Computed values

Crystal; Case; Method; Ge-O Wiberg bond order (bond to the leaving group); Intrinsic atomic orbital charge on the central Ge [e]; Intrinsic atomic orbital charge on the leaving O [e]
third transition state in the aqueous cleavage of the Ge-O bond of GeCl3-OGeH3 (a cluster model of GeO2) by F⁻; "3 further explicit waters, etchant at 1 mol/L, associative path; at this point: 3 H transfers"; ωB97M-V/SMD//B3LYP-D4; 0.59; 1.35; -0.90
first intermediate in the aqueous cleavage of the Ge-O bond of Ge(OH)3-OSiH3 (a cluster model of SiGe's oxide) by acetic acid; "3 further explicit waters, etchant at 1 mol/L, associative path; at this point: adduct"; ωB97M-V/SMD//B3LYP-D4; 0.70; 1.73; -0.98